wurtzite AlN, pair made of O incorporated on the N sublattice and Hf incorporated on the Al sublattice, charge -1, Cs symmetry / PBEsol at r2SCAN's lattice / mean distance from O to 2 Al neighbours (for the defect's O) 1.790 Å
vitreous As₂Se₃, one H2 molecule, at one cell's bottleneck, centred 2.2 Å from the nearest atom of the undisturbed glass, closest contact H to Se 2.59 Å / transition-state theory on r2SCAN+rVV10 (remark: not checked against measurements; a learned potential made the glass; a lower path may be missing; uncertain by an order of magnitude or more; a real film may be far more permeable) / log10 of the permeability in mol/(m s Pa) (that cell's, dilute gas, 25 °C) -22.8 / log10 of the permeability in mol/(m s Pa) (that cell's, dilute gas, 200 °C) -19.0 / log10 of the permeability in mol/(m s Pa) (that cell's, dilute gas, 400 °C) -17.1
a-In–Ga–Zn–O with cation ratio In:Ga:Zn = 1:2:1, O atom (bonded to 2 In, 1 Ga and 1 Zn; 3.85 Å from the defect) at interstitial H (charge -1; as a hydroxyl; nearest metals Ga at 2.5 Å, Ga at 2.5 Å, Ga at 2.8 Å, In at 2.8 Å and In at 3.0 Å) / HSE06 on r2SCAN geometries (remark: such values missed their lab check; a learned potential made the glass; it may ionize in a larger cell; metals trap two of the electrons, and in HSE06 such forms are almost never as stable as charge +1; includes a lasting rearrangement of the glass) / quadrupole coupling C_Q of ¹⁷O -2.94 MHz
substitutional Mg at the Si site 1.6 Å below the Ni/Si-terminated NiSi(010) surface, axes b < a < c / BEEF-vdW on rescaled rev-vdW-DF2 geometries (remark: the same calculation in rev-vdW-DF2 missed its lab check on pure metals) / substitution energy (Mg taken from solid Mg, Si returned to solid Si) 0.70 eV / segregation energy (from the like site 5.0 Å deep, negative if this site is favored) -0.02 eV
amorphous indium-zinc oxide (2:1 In:Zn), O atom (bonded to 4 In at 2.12 to 2.25 Å), defect-free, quenched sample 8 / r2SCAN with semicore states (remark: such values missed their lab check; a learned potential made the glass) / quadrupole coupling C_Q of ¹⁷O -2.76 MHz
amorphous Ga-Zn oxide (Ga:Zn = 2:1), O atom (bonded to 2 Ga and 1 Zn; 2.79 Å from the defect) at an O vacancy (charge +2; the missing O was bonded to 2 Ga and 1 Zn; nearest metals Zn at 1.9 Å, Ga at 1.9 Å, Ga at 3.0 Å, Zn at 3.3 Å and Ga at 3.5 Å) / r²SCAN (remark: not checked against measurements; a learned potential made the glass; without the cell's charged background, about 0.2 eV higher per unit of positive charge; with the core hole its sign may differ) / initial-state O 1s binding-energy shift (relative to its element's mean in the defect-free film) 0.18 eV / initial-state O 1s binding-energy shift (relative to the same atom without the defect) 0.06 eV
additional palladium atom in the amorphous Zr₄₁Si₁₁N₄₈ matrix, relaxed from the largest voids, mean over sites / r²SCAN (remark: this method missed its lab check; a learned potential made the glass; some hops end in hardly any well; some hops don't start from their lowest state; single hops understate the barrier to diffusion) / barrier of the easiest single hop 1.30 eV / solution energy at the easiest hop's saddle (against bulk Pd) 1.11 eV
step MoOF₄* + H* → MoOF₃* + HF* on Mo(110) with a preadsorbed H coverage of 10.7 nm⁻², 1.12 nm² cell / harmonic transition-state theory on rev-vdW-DF2 (remark: this method missed its lab check on clean surfaces' barriers; the barrier may be too high, as the path starts above the reactants' lowest state; the barrier may be too low, as DFT didn't follow the whole path; may be too fast, as any rise to the separated fragments isn't counted) / log10 of the forward rate constant in s⁻¹ (200 °C, per site at unit coverages) -3.9 / log10 of the forward rate constant in s⁻¹ (300 °C, per site at unit coverages) -0.9 / log10 of the forward rate constant in s⁻¹ (400 °C, per site at unit coverages) 1.3
5-atom Zn cluster on the bare (001) surface of tetragonal, β-Mo₂N-type W₂N, unreacted with the surface / r2SCAN+rVV10 (remark: this method missed its lab check; the program warned about an electronic state; the slab's magnetism may be an artefact; the surface is metastable, as it has a lower form) / energy of the heaped or upright form less the flat-lying form 1.80 eV
SiO₂/Si₀.₅Ge₀.₅(001) stack with the Si₀.₅Ge₀.₅ coherently strained to silicon, Si atom (bonded to 2 O at 1.65 to 1.66 Å and 2 Si at 2.30 to 2.32 Å; 2.5 Å from the defect's centre; 0.8 Å into the Si0.5Ge0.5 from the interface) at interstitial H (charge -1; 3.3 Å into the Si0.5Ge0.5 from the interface) in a stack / r2SCAN ΔSCF on HSE06 geometries (remark: atoms' shifts narrowly missed their lab check; one small model of the interface; the alloy is an ordered stand-in; the frozen core made Si's shifts 12% too large in test molecules) / core-level Si 2p binding-energy shift (relative to the mean line inside the Si0.5Ge0.5 without the defect) 0.98 eV
outward diffusion of H at the Mo/Si-terminated tetragonal MoSi2(110) surface, 1.9 H atoms/nm², from its most stable site up to 2.15 Å deep to that on the surface / r2SCAN+rVV10 on rescaled rev-vdW-DF2 geometries (remark: not checked against measurements) / overall barrier (without zero-point energy) 0.21 eV
pseudomorphic Si0.5Ge0.5 on Si(001), Si atom (bonded to 2 Si at 2.41 to 2.47 Å and 1 Ge at 2.58 Å; 1.7 Å from the defect's centre; 0.5 Å into the Si from the interface) at a Si vacancy (charge -2; 0.7 Å into the Si0.5Ge0.5 from the interface) in a stack / PBEsol ΔSCF on HSE06 geometries (remark: atoms' shifts narrowly missed their lab check; one small model of the interface; the frozen core made Si's shifts 12% too large in test molecules; includes this model's interface dipole) / core-level Si 2p binding-energy shift (relative to the mean line inside the Si0.5Ge0.5 without the defect) -0.14 eV / initial-state part of the Si 2p shift (relative to the mean line inside the Si0.5Ge0.5 without the defect) 0.19 eV / final-state (screening) part of the Si 2p shift (relative to the mean line inside the Si0.5Ge0.5 without the defect) -0.33 eV
N on Si's site with added H near the interface of nitrided SiO2 on Si(001), 2.6 Å into the Si from interface 1 / r²SCAN (remark: one site in one model; includes a wider rearrangement of the stack; not checked against measurements) / binding energy (positive if bound) relative to interstitial H 8.6 Å into the Si (Fermi level at the CBM of Si) 2.42 eV
Cl-Ge(111) surface with each top Ge atom singly terminated, etch step F(g) → F (on the site's own Ge), with none of the surface's bonds parted (the first reaction of F• near the Ge-Ge back bond of (*Ge)3GeCl), 1.25 nm² cell / r2SCAN+rVV10 (remark: a state is metallic, and so sensitive to the k-mesh; its k-points omit Γ, so the gap may be too wide) / computed gap of the thin slab with its surface states (with the products adsorbed) 0.00 eV
SiO₂ (amorphous, 4.1 surface F per nm²), N atom (bonded to C and Mo; one of 2 alike) of intact adsorbed Mo(NtBu)2(NMe2)2, coverage 0.69 per nm² / r2SCAN on r2SCAN+rVV10 geometries (remark: one small patch, and a learned potential made the glass; the surface is metastable, as it has a lower form) / Bader charge of N (ground state) -1.12 e / Bader charge of N (with the core hole, counting its charge) -1.06 e / adsorbate's gain of Bader electrons with the core hole (which overstates the charge transfer) 0.07
amorphous InGaZnO₄ surface with 6.9 OH groups per nm², band of the Si-H stretch of SiH2 bonded to two O (the lower in wavenumber of 2 such; one mode per cell) at the reacting site after the step O-H* + O-SiH2(NHtBu)* → (O)2SiH2* + tBuNH2 (earlier: SiH2(NHtBu)2 binds at O-H and loses NHtBu as tBuNH2), 1.2 nm² cell / GGA-PBEsol (remark: one small patch, and a learned potential made the glass; the product may have lower forms) / mean length of the stretching bonds 1.515 Å
V_Ga near the Si₃N₄/Al₀.₂₅Ga₀.₇₅N interface on the polar faces of Al₀.₂₅Ga₀.₇₅N, 3.2 Å into the Al0.25Ga0.75N from interface 1, the metal face, (0001), of Al0.25Ga0.75N against Si3N4, at a site bonded to 4 N / HSE (remark: one site in one model; this method missed its lab check) / vertical level above valence band of Al0.25Ga0.75N (charge -2 to -3) 3.10 eV / relaxation energy after the vertical transition (charge -2 to -3) 0.73 eV / vertical level above valence band of Al0.25Ga0.75N (charge -3 to -2) 1.79 eV / relaxation energy after the vertical transition (charge -3 to -2) 0.58 eV / mass-weighted displacement ΔQ between the charge states (-2/-3) 2.0 amu^½ Å
amorphous Si₂N₂O with NH₂ (1.7 nm⁻²), OH (3.4 nm⁻²) and NH (3.4 nm⁻²), after adsorption of HF at 3.4 nm⁻², removal of one surface atom as H2O(g), 1.18 nm² cell / rev-vdW-DF2//r2SCAN+rVV10 (remark: not checked against measurements; a rebuilt layer, which a real surface needn't reach; an upper bound; one patch of a glass that a learned potential made; the starting surface has a lower form) / removal energy (at the easiest site found, with any ligands taken from the surface) 1.24 eV
a-In–Ga–Zn–O with cation ratio In:Ga:Zn = 2:1:2, O atom (bonded to 2 In, 1 Ga and 1 Zn; 3.13 Å from the defect) at an O vacancy with one H 2.2 Å away (charge -1; as H on metal; the missing O was bonded to 1 In and 3 Zn; the metals nearest to the vacant site are Zn at 1.5 Å, In at 1.9 Å, Zn at 2.4 Å, Zn at 2.5 Å and Zn at 3.7 Å) / LAK on r2SCAN geometries (remark: such values missed their lab check; a learned potential made the glass; metals trap two of the electrons, and in HSE06 such forms are almost never as stable as charge +1) / quadrupole coupling C_Q of ¹⁷O 1.69 MHz
cubic In₂O₃, Au incorporated on the In sublattice, S6-symmetric In site, neutral, 1e20 defects/cm³ / r2SCAN + T-matrix and Boltzmann transport (remark: this method missed its lab check) / mean phonon-defect scattering rate (0.5 THz) 0.038 ns⁻¹ / mean phonon-defect scattering rate (1 THz) 0.55 ns⁻¹ / mean phonon-defect scattering rate (1.5 THz) 3.0 ns⁻¹ / mean phonon-defect scattering rate (2 THz) 12 ns⁻¹ / mean phonon-defect scattering rate (3 THz) 42 ns⁻¹ / mean phonon-defect scattering rate (4 THz) 53 ns⁻¹
Ru(0001), with a quarter layer of O in hcp hollows (2×2), band of the antisymmetric Ru-O stretch of O bonded to four Ru (the lower in wavenumber of 2 such; one mode per cell) at the reacting site after the step RuCp2 → Ru(C5H5)* + C5H5*, 1.0 nm² cell / GGA-PBEsol (remark: such values missed their lab check in r2SCAN+rVV10; the product may have lower forms) / harmonic wavenumber 397 cm-1
O vacancy near the interface of an amorphous SiO₂ layer on a MoS₂ monolayer, 3.2 Å into the amorphous SiO2 from interface 2, at a site bonded to 2 Si / HSE06+D3(BJ) (remark: one site in one model; one charge is only metastable; this method missed its lab check; includes rebonding) / vertical level above valence band of monolayer MoS2 (charge +1 to 0) 1.27 eV / relaxation energy after the vertical transition (charge +1 to 0) 2.27 eV / mass-weighted displacement ΔQ between the charge states (+1/0) 5.0 amu^½ Å
bare silicon (100) with p(2×2) dimer buckling, one impact of a neutral 25 eV Ar atom, incident at 30° from the normal, on a line that passes 0.69 Å from Si at the top and 1.27 Å from Si 1.4 Å below the top, slab at 0 K / r2SCAN molecular dynamics (remark: one trajectory, not a mean) / greatest depth of the Ar (below the host's highest atom, negative above it) 0.90 Å / closest approach of the projectile to any Si atom 1.59 Å / greatest recoil energy of any of the slab's Si atoms 10.71 eV
a-In–Ga–Zn–O with cation ratio In:Ga:Zn = 2:1:1, O atom (of those within 4 Å) whose 1s level changes most at an O vacancy (charge 0) / r2SCAN with a full core hole (remark: such values missed their lab check; a learned potential made the glass; some sites may ionize in a larger cell; some sites include a lasting rearrangement of the glass) / onset of the O K-edge absorption (where the cross-section reaches 0.25 Mb, with 1 eV broadening, calibrated to ZnO's measured peak, mean over the 3 sites where it's bonded to 3 In) 531.05 eV / onset of the O K-edge absorption (where the cross-section reaches 0.25 Mb, with 1 eV broadening, calibrated to ZnO's measured peak, mean over the 3 sites where it's bonded to 3 In and 1 Zn) 531.39 eV / onset of the O K-edge absorption (where the cross-section reaches 0.25 Mb, with 1 eV broadening, calibrated to ZnO's measured peak, mean over the 3 sites where it's bonded to 4 In) 531.31 eV / onset of the O K-edge absorption (where the cross-section reaches 0.25 Mb, with 1 eV broadening, calibrated to ZnO's measured peak, mean over the 3 sites where it's bonded to 1 In, 1 Ga and 2 Zn) 531.84 eV / centroid of the O K-edge absorption (over 528 to 548 eV, with 1 eV broadening, calibrated to ZnO's measured peak, mean over 33 sites) 538.44 eV